According to DFT-LDA, SbBN2 (R3m) has a mean atomic volume of 10.5 Å3/atom.

According to GGA-PBE, Mo2Cr2CN3 (P3m1) (+1.5% biaxial strain in the (10-10) plane) (remark: doubtful) has a mean atomic volume of 9.4 Å3/atom.